1. TiN(100) (clean surface), reaction Mo(CO)6 → Mo(CO)5* + CO* at a full inhibitor layer of thiophene (bound by thiophene → C4H3S* + ½ H2; 3.9 per nm²), surface cell area 1.78 nm²: r2SCAN+rVV10 (remark: not checked against measurements; from a constrained structure, not a true saddle; its electronic state is in doubt; the inhibitors move aside, over an unknown barrier) activation barrier (from the adsorbed state) 2.66 eV
2. non-crystalline HfO2 with 6.7 surface OH groups per square nanometer, reaction [C4H7O2]* + Hf(NMe2)4 → NMe2* + [C4H7O2]Hf(NMe2)3* (Hf(NMe2)4 = tetrakis(dimethylamido)hafnium) at a full inhibitor layer of butanoic acid (bound by nPrCOOH + OH* → C4H7O2* + H2O; 5.0 per nm²), less one molecule per cell,, surface cell area 1.19 nm²: HSE06-D3(BJ)//r2SCAN+rVV10 (remark: not checked against measurements; one patch of a glass that a learned potential made) reaction energy (from the separated reactants to the adsorbed products) 2.03 eV
3. bare Ru(0001), reaction C2H5S2* → C2H4 + HS* + S* at a full inhibitor layer of 1,2-ethanedithiol (bound by ethanedithiol → C2H5S2* + ½ H2; 3.2 per nm²), 1.57 nm² cell: transition-state theory on optB88-vdW//r2SCAN+rVV10 (remark: r2SCAN+rVV10 missed its lab check on layers' densities and losses; other bonds change too; the products may lie far above their lowest places; with estimated vibrations) log10 of the reverse rate constant in s⁻¹ (250 °C) -3.1
4. clean molybdenum (110) surface, reaction MoO2Cl2 → MoO2Cl* + Cl* at a full inhibitor layer of benzenethiol (bound by PhSH → C6H5S* + ½ H2; 2.0 per nm²), less one molecule per cell,, 10 Pa gas pressure, 1.54 nm² cell: transition-state theory on optB88-vdW//r2SCAN+rVV10 (remark: not checked against measurements; an upper limit; with estimated vibrations) log10 of the reaction probability per collision (400 °C) 0.0
5. clean tungsten (110) surface, WF6 adsorbed on a full inhibitor layer of butanethiol (bound by BuSH → C4H9S* + ½ H2; 6.1 per nm²), 10 Pa gas pressure, 1.48 nm² cell: transition-state theory on rev-vdW-DF2//r2SCAN+rVV10 (remark: not checked against measurements; the adsorbed precursor is ionized, so this holds only at about one per cell; with estimated vibrations) log10 of the equilibrium fractional coverage by the intact molecule, ignoring reactions (400 °C) -6.7
6. clean copper (111) surface, reaction [C6H6N]* + Si2Cl6 → Cl* + [C6H6N]Si(SiCl3)Cl2 at a full inhibitor layer of aniline (bound by aniline → C6H6N* + ½ H2; 5.4 per nm²), surface cell area 1.48 nm²: rev-vdW-DF2//r2SCAN+rVV10 (remark: not checked against measurements; a higher saddle may lie on the way; a surface atom is drawn up, over an unknown barrier; an inhibitor lifts off the surface, over an unknown barrier; an unconfirmed saddle) transition-state energy (relative to the separated reactants) 1.22 eV, activation barrier (from the adsorbed state) 1.56 eV
7. β-Si3N4(0001) with 6.0 Cl and 6.0 NH per nm², reaction MoF6 → MoF5(Cl)* + F* (in which the surface's Si-Cl bond parts, with what it took from the surface in brackets), 1.50 nm² cell, gas at 10 Pa: transition-state theory on HSE06-D3(BJ)//r2SCAN+rVV10 (remark: r2SCAN+rVV10 missed its lab check on sticking probabilities) Arrhenius activation energy of the reaction from the adsorbed state (250 °C) 1.87 eV, log10 of the rate constant of the reaction from the adsorbed state in s⁻¹ (250 °C) -7.1, log10 of the reaction probability per collision (250 °C) -20.7
8. non-crystalline SiO2 with 4.1 surface OH groups per square nanometer, reaction O-H* + Co(iPr-amd)2 → O-Co(iPr-amd)* + HiPr-amd (Co(iPr-amd)2 = bis(N,N'-diisopropylacetamidinato)cobalt), 10 Pa gas pressure, 1.45 nm² cell: transition-state theory on optB88-vdW//r2SCAN+rVV10 (remark: r2SCAN+rVV10 missed its lab check on sticking probabilities; from a constrained structure, not a true saddle; one patch of a glass that a learned potential made; the slab has a lower form; with estimated vibrations) Arrhenius activation energy of the reaction from the adsorbed state (250 °C) 0.62 eV, log10 of the rate constant of the reaction from the adsorbed state in s⁻¹ (250 °C) 3.3, log10 of the reaction probability per collision (250 °C) -0.8
9. bare cubic TaN(100), distorted, reaction [C2H6N]* + HfCl4 → Cl* + [C2H6N]HfCl3 at a full inhibitor layer of bis(dimethylamino)dimethylsilane (bound by SiMe2(NMe2)2 → SiC4H12N* + C2H6N*; 1.3 per nm²), 1.54 nm² cell: r2SCAN+rVV10 (remark: not checked against measurements; in the adsorbed product the ligand only bridges to the surface; its electronic state is in doubt; the ideal slab's distortion is peculiar to this cell) reaction energy (from the separated reactants to the adsorbed products) -0.42 eV